Simulation summary

We ran PBE0-D3(BJ) on gaseous NiHBr and found that its distance from the central Ni to the ligand H atom is 1.509 angstrom, its distance from the central Ni to the ligand Br atom is 2.240 angstrom, its intrinsic atomic orbital charge on the central Ni is 1.00 e and its Bader charge of the central Ni atom is 0.85 e.

We ran ωB97X-D3(BJ) on gaseous NiHCl (name: chlorohydridonickel) and found that its R_Ni–H is 1.515 angstrom, its R_Ni–Cl is 2.118 angstrom and its Cl–Ni–H valence angle is 151 deg.